DFT results

compound & symmetry & functional & remark & result \\
\hline
Ca6Mg2C & Fm-3m & r²SCAN & - & G_H 13.01 GPa; Hill Young's modulus E_H 33.28 GPa; elastic modulus C11 34.74 GPa; elastic modulus C12 20.29 GPa; elastic modulus C44 19.27 GPa; Poisson's ratio (Hill) 0.279 \\
AgIn4AlSe8 & P-42m & PBEsol & - & G_H 15.16 GPa; Hill Young's modulus E_H 38.89 GPa; elastic modulus C11 46.15 GPa; elastic modulus C12 27.27 GPa; elastic modulus C13 22.10 GPa \\
NaSr2AcTeSe3 & Pm & MACE-MPA-0 (machine-learned potential) & - & G_H 22.76 GPa; Hill Young's modulus E_H 56.46 GPa; largest normal-mode wavenumber at the simulation cell's Brillouin-zone center 166.5 cm-1; enthalpy of mixing ΔH_mix from the P2/m end members NaSr2AcTe4 and NaSr2AcSe4 4.195 meV/atom; Poisson's ratio (Hill) 0.240; longitudinal wave velocity of the polycrystalline aggregate 3.630 km s⁻¹ \\
LuOH & R-3m & MACE-MPA-0 (machine-learned potential) & - & G_H 65.33 GPa; Hill Young's modulus E_H 164.4 GPa; elastic modulus C11 224.1 GPa; elastic modulus C12 98.75 GPa; elastic modulus C13 52.28 GPa; elastic modulus C33 181.6 GPa \\
ordered WGe0.5Si1.5 & Cm & MACE-MPA-0 (machine-learned potential) & - & G_H 179.3 GPa; Hill Young's modulus E_H 441.2 GPa; Poisson's ratio (Hill) 0.230; longitudinal wave velocity of the polycrystalline aggregate 7.005 km s⁻¹; transverse wave speed c_T in a polycrystalline solid 4.147 km s⁻¹; Θ_D (elastic) 568.5 K \\
Ni2PdO4 & Cmmm & HSE06 & not the ground state & G_H 73.24 GPa; Hill Young's modulus E_H 188.1 GPa; largest normal-mode wavenumber at the simulation cell's Brillouin-zone center 633.6 cm-1; largest atomic spin magnetic moment 1.777 μ_B; Poisson's ratio (Hill) 0.284; longitudinal wave velocity of the polycrystalline aggregate 6.178 km s⁻¹ \\
FrYS2 & P63/mmc & PET-MAD-S 1.6+D3(BJ) (machine-learned potential) & - & G_H 24.51 GPa; Hill Young's modulus E_H 61.77 GPa; elastic modulus C11 80.15 GPa; elastic modulus C12 24.05 GPa; elastic modulus C13 21.51 GPa; elastic modulus C33 92.53 GPa \\
Ca2AgO6I & R3 & MACE-MPA-0+D3(BJ) (machine-learned potential) & - & G_H 23.31 GPa; Hill Young's modulus E_H 62.34 GPa; elastic modulus C11 149.1 GPa; elastic modulus C12 94.73 GPa; elastic modulus C13 43.27 GPa; elastic modulus C33 48.99 GPa \\
KAgMgS2 & P2/c & PBEsol & - & G_H 7.80 GPa; Hill Young's modulus E_H 20.73 GPa; Poisson's ratio (Hill) 0.330; longitudinal wave velocity of the polycrystalline aggregate 3.105 km s⁻¹; transverse wave speed c_T in a polycrystalline solid 1.566 km s⁻¹ \\
ZrPd4Pt4 & Cm & PET-OMat-S (machine-learned potential) & - & G_H 67.82 GPa; Hill Young's modulus E_H 182.3 GPa; largest normal-mode wavenumber at the simulation cell's Brillouin-zone center 192.7 cm-1; enthalpy of mixing ΔH_mix from the I4/mmm end members ZrPt8 and ZrPd8 -21.27 meV/atom; Poisson's ratio (Hill) 0.344; longitudinal wave velocity of the polycrystalline aggregate 4.348 km s⁻¹ \\
Fe2Pd5Pt & I4/mmm & EAM (force field) & - & G_H 64.38 GPa; Hill Young's modulus E_H 174.1 GPa; largest normal-mode wavenumber at the simulation cell's Brillouin-zone center 243.2 cm-1; enthalpy of mixing ΔH_mix from the Pm-3m end members FePt3 and FePd3 25.81 meV/atom; Poisson's ratio (Hill) 0.352; longitudinal wave velocity of the polycrystalline aggregate 4.751 km s⁻¹ \\
Y2Ag2SeS3 & Cm & PET-OMAD-S (machine-learned potential) & - & G_H 21.55 GPa; Hill Young's modulus E_H 57.04 GPa; largest normal-mode wavenumber at the simulation cell's Brillouin-zone center 281.9 cm-1; enthalpy of mixing ΔH_mix from the C2/m end members YAgS2 and YAgSe2 3.543 meV/atom; Poisson's ratio (Hill) 0.324; longitudinal wave velocity of the polycrystalline aggregate 4.025 km s⁻¹ \\
Sr2Zn & I4/mmm & SevenNet-l3i5 (machine-learned potential) & - & G_H 12.02 GPa; Hill Young's modulus E_H 30.16 GPa; elastic modulus C11 38.42 GPa; elastic modulus C12 8.68 GPa; elastic modulus C13 11.75 GPa; elastic modulus C33 43.50 GPa \\
TaW3 & Cmcm & EAM (force field) & - & G_H 130.0 GPa; Hill Young's modulus E_H 337.1 GPa; Poisson's ratio (Hill) 0.296; longitudinal wave velocity of the polycrystalline aggregate 4.906 km s⁻¹; transverse wave speed c_T in a polycrystalline solid 2.640 km s⁻¹; Θ_D (elastic) 346.1 K \\
Mg3ZrIr4 & P4/mmm & SevenNet-0 (machine-learned potential) & - & G_H 35.72 GPa; Hill Young's modulus E_H 98.81 GPa; elastic modulus C11 201.6 GPa; elastic modulus C12 95.91 GPa; elastic modulus C13 128.0 GPa; elastic modulus C33 160.9 GPa \\
Sn3STe2Se3 & P1 & r2SCAN+D3(BJ) & doubtful: it relaxed to a cell whose proportions differ from the given one's by over 8% & G_H 17.23 GPa; Hill Young's modulus E_H 43.31 GPa; largest normal-mode wavenumber at the simulation cell's Brillouin-zone center 279.2 cm-1; Poisson's ratio (Hill) 0.257 \\
KAlGe & P-6m2 & MACE-MPA-0 (machine-learned potential) & - & G_H 20.17 GPa; Hill Young's modulus E_H 50.06 GPa; elastic modulus C11 87.39 GPa; elastic modulus C12 32.73 GPa; elastic modulus C13 10.92 GPa; elastic modulus C33 38.59 GPa \\
ScKF4 & P4/mmm & PBEsol & - & G_H 38.24 GPa; Hill Young's modulus E_H 98.91 GPa; elastic modulus C11 158.3 GPa; elastic modulus C12 74.35 GPa; elastic modulus C13 31.93 GPa \\
YSbOS2 & P4/nmm & MACE-MPA-0+D3(BJ) (machine-learned potential) & - & G_H 29.19 GPa; Hill Young's modulus E_H 75.91 GPa; elastic modulus C11 141.7 GPa; elastic modulus C12 69.44 GPa; elastic modulus C13 26.22 GPa; elastic modulus C33 81.91 GPa \\
HgIn4As4Se & R3m & SevenNet-l3i5+D3(BJ) (machine-learned potential) & - & G_H 18.35 GPa; Hill Young's modulus E_H 49.29 GPa; elastic modulus C11 78.65 GPa; elastic modulus C12 39.44 GPa; elastic modulus C13 36.87 GPa; elastic modulus C33 86.85 GPa \\
Hf3MoAl2 & P-3m1 & PBEsol & - & G_H 62.41 GPa; Hill Young's modulus E_H 163.3 GPa; elastic modulus C11 249.3 GPa; elastic modulus C12 106.5 GPa; elastic modulus C13 75.41 GPa; elastic modulus C33 263.2 GPa \\
Ca2RhN2 & I4/mmm & SevenNet-l3i5 (machine-learned potential) & - & G_H 43.40 GPa; Hill Young's modulus E_H 109.6 GPa; elastic modulus C11 105.8 GPa; elastic modulus C12 43.57 GPa; elastic modulus C13 46.51 GPa; elastic modulus C33 260.4 GPa \\
Mg3VRh4 & P4/mmm & MACE-MPA-0 (machine-learned potential) & - & G_H 62.53 GPa; Hill Young's modulus E_H 162.5 GPa; elastic modulus C11 230.9 GPa; elastic modulus C12 79.15 GPa; elastic modulus C13 103.0 GPa; elastic modulus C33 184.6 GPa \\
VHfMoC3 & P-3m1 & PET-OMAD-S (machine-learned potential) & - & G_H 161.8 GPa; Hill Young's modulus E_H 407.7 GPa; elastic modulus C11 492.3 GPa; elastic modulus C12 163.3 GPa; elastic modulus C13 196.1 GPa; elastic modulus C33 450.5 GPa \\